DFT (r2SCAN) gives ZrCu4Al2 [P21/m] a unscreened plasma energy of free electrons of 3.45 eV, a least unscreened plasma energy over polarisations of 2.70 eV, a lowest plasmon of 15.33 eV, a plasmonic quality −ε1/ε2 at 633 nm of 0.08, a sunlight absorbed by an opaque piece of 41 % and a daylight through a 10 nm film of 25 %.

DFT (r2SCAN) gives monoclinic gold zinc germanide (Au₈ZnGe₂) [C2/m, #12] a unscreened plasma energy of free electrons of 5.36 eV, a least unscreened plasma energy over polarisations of 5.25 eV, a plasmonic quality −ε1/ε2 at 633 nm of 1.0, a sunlight absorbed by an opaque piece of 25 %, a daylight through a 10 nm film of 24 % and a width of hyperbolic range of 0.00 eV.

DFT (r2SCAN) gives cubic Y-Ru-In compound YRuIn₃ [Pm-3m, #221] a unscreened plasma energy of free electrons of 3.23 eV, a lowest plasmon of 13.75 eV, a sunlight absorbed by an opaque piece of 47 %, a daylight through a 10 nm film of 24 % and a mean interband ε2 from 800 to 2500 nm of 25.

DFT (r2SCAN) predicts that cubic Ca-La-Pt compound CaLaPt₂ [Fm-3m, #225] has a unscreened plasma energy of free electrons of 5.55 eV, a lowest plasmon of 10.68 eV, a plasmonic quality −ε1/ε2 at 633 nm of 0.03, a sunlight absorbed by an opaque piece of 45 %, a daylight through a 10 nm film of 28 % and a mean interband ε2 from 800 to 2500 nm of 7.2.

DFT (r2SCAN) predicts that orthorhombic palladium bismuth telluride (Pd₆Bi₂Te) [Immm, #71] has a unscreened plasma energy of free electrons of 4.08 eV, a least unscreened plasma energy over polarisations of 3.41 eV, a lowest plasmon of 13.64 eV, a sunlight absorbed by an opaque piece of 42 %, a daylight through a 10 nm film of 29 % and a width of hyperbolic range of 0.00 eV.

DFT (r2SCAN) gives Sr2CaSn6 [C2/m] a unscreened plasma energy of free electrons of 2.85 eV, a least unscreened plasma energy over polarisations of 1.85 eV, a lowest plasmon of 11.97 eV, a plasmonic quality −ε1/ε2 at 633 nm of 0.04, a sunlight absorbed by an opaque piece of 42 % and a daylight through a 10 nm film of 20 %.

DFT (r2SCAN) predicts that orthorhombic zirconium gallium nitride (Zr₃GaN) [Cmcm, #63] has a unscreened plasma energy of free electrons of 3.84 eV, a least unscreened plasma energy over polarisations of 2.22 eV, a lowest plasmon of 16.23 eV, a sunlight absorbed by an opaque piece of 48 %, a daylight through a 10 nm film of 28 % and a width of hyperbolic range of 0.00 eV.

DFT (r2SCAN) gives BaSrZn2 [P4/mmm] a unscreened plasma energy of free electrons of 4.51 eV, a least unscreened plasma energy over polarisations of 4.38 eV, a lowest plasmon of 8.86 eV, a plasmonic quality −ε1/ε2 at 633 nm of 0.62, a sunlight absorbed by an opaque piece of 33 % and a daylight through a 10 nm film of 37 %.

DFT (r2SCAN) gives Y2Pt4Zn3Al [P-4m2] a unscreened plasma energy of free electrons of 4.93 eV, a least unscreened plasma energy over polarisations of 4.43 eV, a lowest plasmon of 13.46 eV, a plasmonic quality −ε1/ε2 at 633 nm of 0.66, a sunlight absorbed by an opaque piece of 35 % and a daylight through a 10 nm film of 34 %.

DFT (r2SCAN) predicts that tetragonal Mg-Cu compound Mg₃Cu₄ [I4/mmm, #139] has a unscreened plasma energy of free electrons of 7.71 eV, a least unscreened plasma energy over polarisations of 7.49 eV, a lowest plasmon of 12.43 eV, a plasmonic quality −ε1/ε2 at 633 nm of 0.62, a sunlight absorbed by an opaque piece of 21 % and a daylight through a 10 nm film of 24 %.

DFT (r2SCAN) gives rhombohedral barium nickel antimonide (BaNi₄Sb₂) [R-3m, #166] a unscreened plasma energy of free electrons of 3.51 eV, a least unscreened plasma energy over polarisations of 1.35 eV, a lowest plasmon of 12.60 eV, a plasmonic quality −ε1/ε2 at 633 nm of 0.34, a sunlight absorbed by an opaque piece of 46 % and a daylight through a 10 nm film of 44 %.

DFT (r2SCAN) predicts that Pd2Ag3Au [Cmmm] has a unscreened plasma energy of free electrons of 6.27 eV, a least unscreened plasma energy over polarisations of 5.50 eV, a plasmonic quality −ε1/ε2 at 633 nm of 0.44, a sunlight absorbed by an opaque piece of 34 %, a daylight through a 10 nm film of 32 % and a width of hyperbolic range of 0.00 eV.

DFT (r2SCAN) predicts that SrPtCuGe2 [I-4m2] has a unscreened plasma energy of free electrons of 5.46 eV, a least unscreened plasma energy over polarisations of 5.30 eV, a lowest plasmon of 14.35 eV, a plasmonic quality −ε1/ε2 at 633 nm of 0.18, a sunlight absorbed by an opaque piece of 42 % and a daylight through a 10 nm film of 49 %.

DFT (r2SCAN) gives rhombohedral magnesium rhodium germanide (Mg₂Rh₃Ge₂) [R3m, #160] a unscreened plasma energy of free electrons of 4.82 eV, a least unscreened plasma energy over polarisations of 3.74 eV, a lowest plasmon of 18.27 eV, a plasmonic quality −ε1/ε2 at 633 nm of 0.26, a sunlight absorbed by an opaque piece of 42 % and a daylight through a 10 nm film of 31 %.

DFT (r2SCAN) gives orthorhombic Ti-Zn-In compound Ti₂Zn₃In₃ [Pmmm, #47] a unscreened plasma energy of free electrons of 4.49 eV, a least unscreened plasma energy over polarisations of 4.32 eV, a lowest plasmon of 13.07 eV, a sunlight absorbed by an opaque piece of 49 %, a daylight through a 10 nm film of 24 % and a width of hyperbolic range of 0.00 eV.

DFT (r2SCAN) gives Ti6Ga2C [P4/mmm] a unscreened plasma energy of free electrons of 2.66 eV, a lowest plasmon of 16.58 eV, a sunlight absorbed by an opaque piece of 47 %, a daylight through a 10 nm film of 20 %, a width of hyperbolic range of 0.00 eV and a mean interband ε2 from 800 to 2500 nm of 30.